Computed values

| Formula | Space group | Case | Functional | Result |
|---|---|---|---|---|
| Cs2RbI3 | I4/mmm, #139 | - | SevenNet-l3i5 (machine-learned potential) | lowest zone-center optical phonon frequency (negative if imaginary) 11.71 1/cm |
| MgGeNAs | P3m1, #156 | in the MgGeNSb lattice | GGA-PBEsol | lowest zone-center optical phonon frequency (negative if imaginary) 126.8 1/cm |
| Mg2TlIn | F-43m, #216 | - | PET-OMat-S (machine-learned potential) | lowest zone-center optical phonon frequency (negative if imaginary) 70.55 1/cm |
| ordered Sn0.25Si0.75O2 | Cmmm, #65 | under uniaxial strain of +1.2% in the [100] direction | GGA-PBEsol | lowest zone-center optical phonon frequency (negative if imaginary) 180.8 1/cm; ⟨ε∞⟩ 3.757; orientationally averaged refractive index in the long-wavelength limit 1.938 |